DFT results

When Zn substituting for Cu at the coincidence interface of Al-terminated θ-CuAl2(001) with TiN(001) (one solute atom per 0.72 nm², matched at 1:4 surface cells, rotated by 0°, TiN strained by 0.3% and 0.3%) is calculated with RPBE (remark: not checked against measurements; an idealized interface, with no sites tried inside the TiN), the ΔE$_{seg}$ for the lowest-energy segregation site, bulk CuAl$_2$ substitutional reference (negative = attractive) is 0.17 eV.
We ran DFT (r2SCAN) on Mo substituting for Cu at the Σ5 (310)[001] symmetric tilt grain boundary in θ-CuAl2 (substituting for Cu 1.3 Å from the boundary plane, one solute atom per 0.91 nm²) (remark: not checked against measurements; may depend strongly on the coverage; the solute has traded sites with a host atom; the solute relaxes over 1 Å off that site) and found that its impurity segregation energy with respect to a substitutional lattice site in bulk CuAl$_2$ (negative if bound) is -0.46 eV.
When Al substituting for Cu at the coincidence interface of Al-terminated θ-CuAl2(001) with N-terminated WC-type TaN(0001) (one antisite atom per 1.08 nm², matched at 3:15 surface cells, rotated by 15°, TaN strained by 0.1% and -3.7%) is calculated with DFT (r2SCAN) (remark: not checked against measurements; an idealized interface, with no sites tried inside the TaN), the ΔE$_{seg}$ for the lowest-energy segregation site, bulk CuAl$_2$ substitutional reference (negative = attractive) is -0.73 eV.